When Pt2SSeTe2 [Cm, monoclinic] is calculated with r2SCAN+rVV10, the lattice constant a is 6.694 Å, the lattice constant b is 3.865 Å, the lattice constant c is 10.11 Å, the density is 9.601 g/cm³, the mean distance to the nearest neighbour is 2.574 Å and the mean distance from Se to its 3 nearest neighbours is 2.573 Å.
Experimentally, NaMnCl3 (R-3) has a = 6.591, c = 18.627 Å (ilmenite type, single crystal, single-crystal X-ray diffraction) and a density of 2.62 g/cm³ (ilmenite type, 293 K, immersion in toluene). When NaMnCl3 [R-3] is calculated with HSE06, the lattice constant a is 6.628 Å, the lattice constant c is 18.74 Å, the density is 2.575 g/cm³ and the mean distance to the nearest neighbour is 2.575 Å.
We ran HSE06 on Ga3Al2P2Sb3 [R3m, rhombohedral] and found that its lattice constant a is 4.149 Å, its lattice constant c is 51.04 Å, its density is 4.521 g/cm³, its mean distance to the nearest neighbour is 2.484 Å, its shortest distance from P to its first shell of neighbours is 2.377 Å and its longest distance from P to its first shell of neighbours is 2.487 Å.
We ran r2SCAN on BaZn3Si [I4mm] and found that its lattice constant a is 4.396 Å and its lattice constant c is 10.87 Å.
We ran PBEsol on Sr2AgMg [Amm2] and found that its lattice constant a is 4.669 Å, its lattice constant b is 4.711 Å, its lattice constant c is 12.30 Å, its density is 3.773 g/cm³ and its mean distance to the nearest neighbour is 3.130 Å.
When Sr2TeBr2 [C2/m, monoclinic] is calculated with r2SCAN+D3(BJ), the lattice constant a is 8.030 Å, the lattice constant b is 4.637 Å, the lattice constant c is 10.28 Å, the density is 4.156 g/cm³, the mean distance to the nearest neighbour is 3.117 Å and the mean distance from Sr to its 6 nearest neighbours is 3.194 Å.
When Fe2CoIr6 [P-31m] (+1.5% biaxial strain in the (0001) plane) is calculated with PBEsol, the lattice constant a is 4.694 Å, the lattice constant c is 6.335 Å, the density is 18.19 g/cm³, the mean distance to the nearest neighbour is 2.568 Å, the shortest distance from Ir to its first shell of neighbours is 2.568 Å and the longest distance from Ir to its first shell of neighbours is 2.750 Å.
When Al3AsTe2 [C2/m, monoclinic] is calculated with PBEsol, the lattice constant a is 6.822 Å, the lattice constant b is 12.02 Å, the lattice constant c is 3.938 Å, the density is 5.166 g/cm³, the mean distance to the nearest neighbour is 2.712 Å and the mean distance from As to its 6 nearest neighbours is 2.677 Å.